Simulation summary

At the DFT-r2SCAN level, N on O's site in amorphous InGaZnO4 (cooled at 3 K/ps) (charge +1, as N bonded to an O, with O bonded to In at 2.20 Å, In at 2.21 Å, Ga at 2.31 Å, and N bonded to Ga at 1.87 Å, Ga at 1.92 Å) (remark: a learned potential made the glass) shows an O-N bond length of 1.543 Å, a wavenumber of the highest harmonic normal mode of the defect in a frozen host of 789 cm⁻¹, a Bader charge on that O atom of -0.94 e and a Bader charge on that N atom of -0.91 e.